crystal  theory  remark  electron barrier [eV]  hole barrier [eV]
RuAl(100) on top of AgCu2PS4(010)  r2SCAN+rVV10 with HSE06 band edges  this method failed a lab check: a barrier's change between two metals on one substrate  1.61  0.883